At the HISS level, the (11-20) facet of Zn2Mg2BaGe2 [R-3m] (4.5 Å slab) (remark: doubtful: this k-mesh is coarse for a metal) shows a CBM depth below vacuum of 3.05 eV. According to HSEsol+SOC, a freestanding sheet of SnGeO3 [P21/c] (thickness of 2 layers) has a CBM depth below vacuum of 3.45 eV. According to r2SCAN+D3(BJ)-ATM, a freestanding sheet of In2S3 [Pbam] (thickness of 2 layers) has a CBM depth below vacuum of 4.53 eV. According to PBEsol, the (10-10) facet of LiSbF6 [R-3] (4.5 Å slab) has a CBM depth below vacuum of 6.52 eV. According to r2SCAN+rVV10, the (110) surface of Pb4GeTe5 [I4] (14.2 Å film) has a CBM depth below vacuum of 3.33 eV. According to HISS, the (110) facet of antifluorite Rb2O (19.0 Å slab) has a CBM depth below vacuum of 0.84 eV. According to HSE06, the (010) facet of AuBaSbSe3 [P21/m] (6.1 Å slab) has a CBM depth below vacuum of 3.50 eV. According to SCAN+rVV10, a freestanding sheet of PtHf4S10 [C2/m] (thickness of 2 layers) has a CBM depth below vacuum of 5.04 eV. At the r2SCAN level, a thin (0001)-oriented layer of Ge3N4 (thickness t ≈ 8 Å) shows a CBM depth below vacuum of 5.11 eV. According to HISS+SOC, the (010) facet of double perovskite TaYSr2O6 (8.8 Å slab) has a CBM depth below vacuum of 1.55 eV. According to TASK, a sheet of NiCl2 [P63mc] (1 layer) has a CBM depth below vacuum of 5.00 eV. According to HISS, the (11-20) facet of Cd3Mg2S5 [R-3m] (5.6 Å slab) has a CBM depth below vacuum of 4.61 eV. According to HSE12, the (110) facet of double perovskite CaHe2ZrF6 (12.1 Å slab) has a CBM depth below vacuum of 2.12 eV. According to HSEsol, a freestanding sheet of MoWSeTe3 [Pmn21] (thickness of 2 layers) (remark: doubtful) has a CBM depth below vacuum of 4.18 eV. At the MVS level, the (100) facet of MgCs2Cl4 [I4/mmm] (7.6 Å slab) shows a CBM depth below vacuum of 0.76 eV. At the LDA level, the (10-10) facet of SrBa2S3 [P-3m1] (3.8 Å slab) shows a CBM depth below vacuum of 2.37 eV. At the HSE03 level, a freestanding sheet of CdI2 shows a CBM depth below vacuum of 3.65 eV. At the sX-LDA level, a thin (11-20)-oriented layer of AlZnPS (~13 Å thick, indexed on the ordered crystal's axes, outermost P replaced by Sb) shows a CBM depth below vacuum of 4.13 eV. At the HSE06 level, the (010) surface of CaMg2S3 [Immm] (13.5 Å film) shows a CBM depth below vacuum of 1.65 eV. At the TM level, a sheet of HfPt2S3Se3 (remark: doubtful) shows a CBM depth below vacuum of 4.82 eV. According to r2SCAN, a neutral Zr_Te center in a sheet of ZrTeS4 (cell size N_atoms = 36) has a CBM depth below vacuum of 4.79 eV. According to PBEsol, the (11-20) surface of Sr2SbBr [R-3m] (11.9 Å film) has a CBM depth below vacuum of 3.04 eV. At the SCAN+rVV10 level, the (010) facet of CrNa2F4 [P21/c] (18.7 Å slab) shows a CBM depth below vacuum of 1.22 eV. According to optB88-vdW, the (100) facet of HgCd4S4Se [Imm2] (8.3 Å slab) has a CBM depth below vacuum of 4.64 eV.